DFT results

Within r2SCAN, hexagonal P₄Y₂Zn₃ (#194) is found to have a volume of 20 Å³/atom. reidite-type HfO₄Si was studied in r2SCAN, where its electronic permittivity by r2SCAN equals 4.02. Experimentally, HfO4Si (phase not stated) has an electronic permittivity of 3.8. Within r2SCAN, Mg2In (Pnma) is found to have an energy of formation of -0.1 eV/atom. hexagonal Bi₂LiPd₂Y (#194) was studied in r2SCAN, where its net moment equals 0.0 μB/atom. Within r2SCAN, ZrBeC (P-6m2) is found to have an energy of formation of -0.7 eV/atom. orthorhombic B₈C₂Mo₄Ti₃ (#71) was studied in r2SCAN, where its calculated band gap equals 0.0 eV. triclinic ZnMoO₄·H₂O (#2) was studied in r2SCAN, where its highest vibration at Γ, without the longitudinal shift equals 3664 cm⁻¹, its strongest Raman line between 700 and 1400 cm⁻¹ equals 956 cm⁻¹, its scattering efficiency of the strongest Raman line between 700 and 1400 cm⁻¹ equals 302.9 10⁻⁹ per cm and steradian, its scattering efficiency of all the Raman lines between 700 and 1400 cm⁻¹, longitudinal ones aside equals 471.3 10⁻⁹ per cm and steradian and its share of the strongest Raman line between 700 and 1400 cm⁻¹ in the spectrum's area equals 29 %. BaSrPb (P21/m) was studied in r²SCAN+rVV10, where its density equals 5.80 g/cm³ and its cohesive energy equals 3.15 eV/atom. Within r²SCAN+rVV10, hexagonal Al₂KLiSb₂ (#187) is found to have a density-of-states mass of the electrons of 1.52 mₑ, an electron mass in the lightest direction of 0.25 mₑ, an electron mass in the heaviest direction of 1.89 mₑ, an electrons' distance to the next band at their edge of 0.71 eV, a density-of-states mass of the holes of 1.20 mₑ and a hole mass in the lightest direction of 0.16 mₑ. Within r²SCAN+rVV10, monoclinic Br₄Mg₅Sb₂ (#5) is found to have a net moment of 0.0 μB/atom. orthorhombic K₂S₂Se (#36) was studied in an optimally tuned hybrid with spin-orbit coupling, where its calculated band gap equals 2.8 eV. monoclinic CCs₃O₈V (#8) was studied in HSE06, where its calculated least direct gap equals 4.21 eV. orthorhombic Cl₂KO₄Sb₃ (#38) was studied in r²SCAN+rVV10, where its net moment equals 0.0 μB/atom. ZrAu2Zn (Fm-3m) (wavelength: 633, thickness: 10) was studied in PBE, where its redness a* equals 0.00, its yellowness b* equals 4, its chroma C* equals 4, its share of sunlight that a flat surface absorbs equals 43 %, its share of daylight that a film 10 nm thick passes equals 27 % and its width of the hyperbolic range of photon energy equals 0.00 eV. CaLaCo4B4 (P4/mmm) was studied in r²SCAN+rVV10, where its energy of formation equals -0.4 eV/atom. tetragonal Pd₂PtTi (#139) was studied in r2SCAN, where its calculated band gap equals 0.0 eV.